Simulation summary

Task: estimate the RPBE ΔSCF on r2SCAN+rVV10 geometries result for a C atom (bonded to 3 H and O) of intact adsorbed SiMe3(OMe) on bare Ru(0001) (coverage 0.99 per nm²) (remark: not checked against measurements).
Answer: core-level C 1s binding-energy shift (relative to C bonded to 3 H and O in gaseous SiMe3(OMe), after adding the adsorbate-free surface's work function) -1.10 eV

Task: estimate the r2SCAN ΔSCF on r2SCAN+rVV10 geometries result for a C atom (bonded to 3 H and N; one of 4 alike) of intact adsorbed SiMe2(NMe2)2 on Mo(110), with half a layer of O in threefold hollows (2×1) (coverage 0.89 per nm²) (remark: not checked against measurements).
Answer: core-level C 1s binding-energy shift (relative to C bonded to 3 H and N in gaseous SiMe2(NMe2)2, after adding the adsorbate-free surface's work function) -0.58 eV, initial-state part of the C 1s shift (relative to C bonded to 3 H and N in gaseous SiMe2(NMe2)2, after adding the adsorbate-free surface's work function) 1.55 eV and final-state (screening) part of the C 1s shift (relative to C bonded to 3 H and N in gaseous SiMe2(NMe2)2, after adding the adsorbate-free surface's work function) -2.13 eV

Q: What does RPBE ΔSCF on r2SCAN+rVV10 geometries give for a C atom (bonded to H, O and 2 C) of intact adsorbed AlMe2(OiPr) on Rh(111) (clean surface) (coverage 1.01 per nm²) (remark: not checked against measurements; partly dissociated, with a bond stretched by over 18%; at best metastable, as a reacted form is lower)?
A: The core-level C 1s binding-energy shift (relative to C bonded to H, O and 2 C in gaseous AlMe2(OiPr), after adding the adsorbate-free surface's work function) is -0.93 eV.

Task: estimate the r2SCAN ΔSCF on r2SCAN+rVV10 geometries result for a C atom (in C6H19HfN4; bonded to 3 H and C; one of 2 alike) of the adsorbed product of the step N-Hf(NEtMe)3* + N2H4 → N-Hf(NEtMe)2(NHNH2)* + HNEtMe (earlier: Hf(NEtMe)4 binds at N-H and loses NEtMe as HNEtMe) on NH2- and NH-covered beta-phase Si3N4(0001) (6.0 and 6.0 per nm², respectively) (coverage 0.67 per nm²) (remark: not checked against measurements; the product may have lower forms).
Answer: core-level C 1s binding-energy shift (relative to C bonded to 3 H and C in gaseous Hf(NEtMe)4) -1.49 eV, initial-state part of the C 1s shift (relative to C bonded to 3 H and C in gaseous Hf(NEtMe)4) -0.55 eV and final-state (screening) part of the C 1s shift (relative to C bonded to 3 H and C in gaseous Hf(NEtMe)4) -0.94 eV